Simulation summary

Formula, System, Functional, Remark, ΔE_ads relative to the clean surface (positive = weaker adsorption) [eV]
Ru(dmbd)(CO)3 adsorbed on Ru(0001) precovered with 3.8 NH per nm², "1.59 nm² cell, dmbd: 2,3-dimethylbutadiene", RPBE//rev-vdW-DF2, the same calculation in rev-vdW-DF2 missed its lab check on clean surfaces; a ligand is bound by another atom than usual; an adsorbed state may be short-lived, 0.84
MoCl4 adsorbed on Mo(110) with a precoverage of 3.6 C2H5 nm⁻², surface cell area 1.12 nm², RPBE//rev-vdW-DF2, the same calculation in rev-vdW-DF2 missed its lab check on clean surfaces; it may split as it lands; an adsorbed state may be short-lived, 1.58
HCl adsorbed on Rh(111) precovered with 6.0 I per nm², 1.01 nm² cell, rev-vdW-DF2, this method missed its lab check on clean surfaces; it binds differently on the clean surface, -0.08